DFT results

| compound | symmetry | case | functional | remark | result |
|---|---|---|---|---|---|
| tetragonal MnAg<sub>2</sub>AuS<sub>4</sub> (manganese silver gold sulfide) | I-42m, no. 121 | +0.5% biaxial strain parallel to (001) | r2SCAN | - | lowest optical phonon at the zone centre (negative if imaginary) -43.19 cm⁻¹ |
| monoclinic Cu<sub>3</sub>ScAl<sub>2</sub>O<sub>6</sub> (copper scandium aluminum oxide) | C2/m, no. 12 | - | PBEsol | - | mean electronic relative permittivity 5.905; mean lattice thermal conductivity at 300 K 16.04 W/(m K); mean lattice thermal conductivity at 300 K with a single isotope of each element 16.18 W/(m K); long-wavelength refractive index (mean over directions) 2.430 |
| tetragonal Ta-W-Mo compound Ta<sub>4</sub>WMo | P4/mmm, no. 123 | - | r2SCAN | without LO-TO splitting | highest zone-center phonon 214 cm⁻¹ |
| orthorhombic Hf<sub>3</sub>ZrN<sub>2</sub> (hafnium zirconium nitride) | Amm2, no. 38 | - | PBEsol | without LO-TO splitting | highest zone-center phonon 570 cm⁻¹ |
| tetragonal Nb-Re-Zn compound Nb<sub>2</sub>ReZn | P4/mmm, no. 123 | - | BLYP | - | density of states within about 0.2 eV of the Fermi level 0.767 states/eV per atom; mean Fermi velocity 3.336 10⁵ m/s; shear modulus (Hill average) 45.08 GPa; Young's modulus (Hill average) 123.6 GPa; elastic constant C11 240.7 GPa; elastic constant C12 140.0 GPa |
| tetragonal Y<sub>2</sub>HfN<sub>3</sub> (yttrium hafnium nitride) | I4/mmm, no. 139 | - | r2SCAN | - | density of states within about 0.2 eV of the Fermi level 0.177 states/eV per atom; Drude plasma energy (mean over directions) 5.392 eV; Drude plasma energy (in the basal plane) 5.488 eV; Drude plasma energy (along c) 5.196 eV; resistivity times mean free path, ρλ (mean over directions) 15.65 10⁻¹⁶ Ω m²; resistivity times mean free path, ρλ (in the basal plane) 15.15 10⁻¹⁶ Ω m² |
| orthorhombic Zn<sub>2</sub>SSe | Pmn2<sub>1</sub>, no. 31 | - | LAK | - | computed smallest direct gap 2.614 eV |
| hexagonal Y-Ru compound YRu | P6<sub>3</sub>/mmc, no. 194 | - | PBEsol | without LO-TO splitting | highest zone-center phonon 318 cm⁻¹ |
| monoclinic MgSn<sub>2</sub>HgTe<sub>4</sub> (magnesium tin mercury telluride) | P2/m, no. 10 | - | PBEsol | - | formation energy -0.35 eV per atom |
| trigonal AlSiCN | P3m1, no. 156 | -1.2% biaxial strain parallel to (0001) | HLE17 | - | computed band gap 4.23 eV |
| tetragonal Pt-Ni-Cd compound Pt<sub>3</sub>Ni<sub>2</sub>Cd | P4/mmm, no. 123 | - | PET-OMat-S (machine-learned potential) | - | shear modulus (Hill average) 56.93 GPa; Young's modulus (Hill average) 154.8 GPa; elastic constant C11 261.3 GPa; elastic constant C12 127.7 GPa; elastic constant C13 165.5 GPa; elastic constant C33 216.6 GPa |
| Bi2PbSnO6 | R-3 | - | evGW@r2SCAN | - | computed band gap 2.77 eV |